Calculated properties

When a surface Al atom (bonded to 5 O, and to C of the adsorbate; 1.4 Å below the adsorbate-free surface's top heavy atom) beside reacted AlMe3 (split into C2H6Al (on Al and O) and CH3 (on Al)) on α-Al2O3(1-102) after hydroxylation, with 4.1 OH/nm² in terminal and 4.1 OH/nm² in bridging positions (adsorption density 0.82 nm⁻²) is calculated with r2SCAN ΔSCF on r2SCAN+rVV10 geometries (remark: its lab check passed, but had no case like this; its calibration, in a metal, may not carry over; other products may be lower), the Al 2p3/2 BE (vs. E_vac of the adsorbate-free surface, one-point calibration to experiment) is 78.69 eV.
When the aqueous cleavage of the Si-O bond of Si(OH)2-O in the ring Si(OH)2O(SiH2O)3 (a cluster model of SiO2) by HF2⁻ with NH4⁺ (with 3 extra water molecules treated explicitly, 1 mol L⁻¹ preassembled etchant, via an associative pathway) is calculated with ωB97M-V/SMD//B3LYP-D4 (remark: this method missed its lab check), the Δ‡G at 25 °C (greatest increase from the reactants or any preceding local minimum) is 43.3 kJ/mol and the log₁₀(k_TST/s⁻¹) per bond (25 °C, [preassociated etchant] = 1 M) is 5.2.
When a Si vacancy with added 4 H near the interface of SiO2 on the polar faces of 4H-SiC (0.7 Å into the 4H-SiC from interface 1, the Si face, (0001), of 4H-SiC against SiO2) is calculated with DFT (r2SCAN) (remark: one site in one model; shallow levels aren't counted), the energetically favoured defect charge q throughout the energy gap of 4H-SiC is 0.00 e.
We ran RPBE on symmetric [1-100] tilt GB on the (11-26) plane in hcp Hf (remark: the same calculation in r2SCAN missed its lab check; a lower structure may exist) and found that its grain-boundary energy, γ_GB is 0.796 J/m2.
We ran HSE06 on r2SCAN+rVV10 geometries on a bilayer of GaSe-type Ga2SeTe (Se-Ga-Ga-Te from the bottom) on ZrSe2 in AbC BccB stacking (atomic planes listed from the bottom, A/B/C for anions, layers strained to share one in-plane unit cell) (remark: not checked against measurements) and found that its VBM at Γ relative to the vacuum level above is -5.322 eV, its fraction of the VBM state localized on layer 1 from the bottom is 0.00 %, its fraction of the VBM state localized on layer 2 from the bottom is 100 %, its M-valley conduction band edge E_c relative to the vacuum level on the upper side is -4.628 eV, its contribution of layer 1 from the bottom to the conduction band minimum is 99 % and its contribution of layer 2 from the bottom to the conduction band minimum is 1 %.
When an O atom (bonded to 1 Ga and 3 Zn at 1.88 to 2.10 Å) in amorphous Ga-Zn oxide (Ga:Zn = 1:1) (defect-free, quenched sample 4) is calculated with r2SCAN with semicore states (remark: such values missed their lab check; a learned potential made the glass), the nuclear quadrupole coupling constant C_Q of ¹⁷O is 1.99 MHz.
We ran RPBE//rev-vdW-DF2 on Cu(dmap)2 adsorbed on Al-terminated θ-CuAl2(001) precovered with 15.9 Al per nm² (1.83 nm² cell, dmap: 1-dimethylamino-2-propoxide) (remark: the same calculation in rev-vdW-DF2 missed its lab check on clean surfaces; an adsorbed state may be short-lived; a bond is so stretched that an adsorbate may be little more than its pieces; the clean surface was searched harder than the layer; it binds differently on the clean surface) and found that its adsorption energy difference from the bare surface (positive if weaker) is 0.02 eV.
When La diffusion by exchange with a vacancy in NbSi2 (P6222) (on the Si sublattice, in a pair with one Si vacancy) is calculated with DFT (r2SCAN), the lanthanum Bader net charge in the minimum-energy state is 0.87 e, the local magnetic moment on La in the most stable configuration is 0 Bohr magnetons, the relaxation volume in the lowest-energy state is 13.7 Å^3, the closest La-Nb contact in the lowest-energy structure is 2.62 angstrom and the closest La-Si contact in the lowest-energy structure is 2.86 angstrom.
We ran rev-vdW-DF2 on an ordered monolayer of the silanetriol C11H27NO3Si (O-H* + R-Si(OH)3 → O-Si(OH)2R* + H2O, R = 11-aminoundecyl) on β-Si3N4(0001) (6.0 OH/nm², 6.0 NH/nm²) (packing density 4 molecules/nm², 2 per supercell) (remark: this kind of calculation missed its lab check; such changes were mostly too negative; the silanes aren't cross-linked) and found that its work function change upon coating (vacuum level shift, no band bending) is -1.24 eV.
We ran PW6B95-D3(BJ)//ωB97X-D3(BJ) on the pre-reactive complex for gas-phase ligand exchange between IrCl3 and Al(C2H5)3 to form Ir(C2H5)Cl2 and Al(C2H5)2Cl (spin triplet) (remark: not checked against measurements; strong spin-orbit coupling is left out) and found that its ΔH(298 K) relative to separated reactants is -111.6 kJ/mol.
We ran DFT (r2SCAN) on Zr-doped cubic SrTiO3 (Pm-3m) with 3.7% of the Ti sites substituted (6.2×10²⁰ cm⁻³) (periodically repeated neutral dopants, lattice constants fixed at the undoped r2SCAN values, no SOC) (remark: not checked against measurements; forms that distort the whole host were lower) and found that its impurity scattering potential for electrons (rms matrix element times cell volume) at q = 0.54 Å⁻¹ and 0.04 eV from the conduction band edge is 43 eV Å³.
In the lab, Pt (Fm-3m) shows a mean surface energy of 2.28 J/m² (solid at melting point). When the Pt (331) surface (Fm-3m) (non-reconstructed, misoriented from the (111) plane) is calculated with r2SCAN+rVV10 on rescaled PBEsol geometries (remark: not checked against measurements), the surface formation energy is 2.26 J/m2.